* InTaSb2O (space group C2/m), at 12 GPa: PBE calculated band gap 0.0 eV
* C3Mo2N4Ti5 (space group No. 8), +3% biaxial strain in the (001) plane, other dimensions held: PBE D(E) averaged from about 0.4 eV below to about 0.4 eV above E_F 0.442 states/eV per atom
* HfN6Ti2V3 (space group No. 12), +2% uniaxial strain along [001]: r2SCAN calculated band gap 0.0 eV
* MnFeNi2P2 (space group Pmn21): PBEsol average volume per atom 11 Å3/atom